Simulation summary

antimony selenide (Pnma), -3% uniaxial strain along [001] / PET-OMat-S+D3(BJ) (machine-learned potential) / energy relative to the unstrained cell: 3.385 meV/atom / uniaxial stress, positive in tension: -1.388 GPa
ordered Hf0.75Zr0.25O2 (P-4m2), +0.5% uniaxial strain along [100] / PET-OMat-S+D3(BJ) (machine-learned potential) / energy relative to the unstrained cell: 0.200 meV/atom / uniaxial stress, positive in tension: 1.185 GPa
Fe4Co3Ni (Cmmm), -0.75% uniaxial strain along [010] / MEAM (force field) / energy relative to the unstrained cell: 0.122 meV/atom / uniaxial stress, positive in tension: -0.448 GPa
ordered SnS1.25Se0.75 (Cm), -1.5% biaxial strain in the (001) plane / PET-OMat-S (machine-learned potential) / energy relative to the unstrained cell: 3.191 meV/atom / mean in-plane stress, positive in tension: -1.390 GPa
chalcopyrite silver aluminum telluride, -0.8% biaxial strain in the (001) plane / PET-OMat-S (machine-learned potential) / energy relative to the unstrained cell: 0.597 meV/atom / mean in-plane stress, positive in tension: -0.381 GPa
YSc2In2N5 (Immm), +1.6% biaxial strain in the (001) plane / r2SCAN / energy relative to the unstrained cell: 8.028 meV/atom / mean in-plane stress, positive in tension: 6.251 GPa
ScInAl2N4 (P2/m), +3.6% shear strain between [001] and [010] / PET-OMAD-S (machine-learned potential) / energy relative to the unstrained cell: 6.549 meV/atom / shear stress: 5.868 GPa
MgCo7O8 (P3m1), +0.75% uniaxial strain along [0001] / rigid-ion Morse (force field) (remark: not the ground state) / energy relative to the unstrained cell: 0.149 meV/atom / uniaxial stress, positive in tension: 0.539 GPa
manganese metagermanate ilmenite, +1.6% biaxial strain in the (0001) plane / PET-OMat-S (machine-learned potential) / energy relative to the unstrained cell: 6.287 meV/atom / mean in-plane stress, positive in tension: 5.632 GPa
monoclinic ZrO2 (P21/c), -2% biaxial strain in the (001) plane / rigid-ion Morse (force field) / energy relative to the unstrained cell: 15.49 meV/atom / mean in-plane stress, positive in tension: -9.552 GPa
SrPbNd4O8 (Amm2), +3% biaxial strain in the (010) plane, other dimensions held / PET-OMat-S (machine-learned potential) / energy relative to the unstrained cell: 19.09 meV/atom / mean in-plane stress, positive in tension: 5.415 GPa
ordered Ba0.5Sr0.5TiO3 (Cm), -0.5% uniaxial strain along [100] / rigid-ion Morse (force field) (remark: doubtful) / energy relative to the unstrained cell: 0.227 meV/atom / uniaxial stress, positive in tension: -1.207 GPa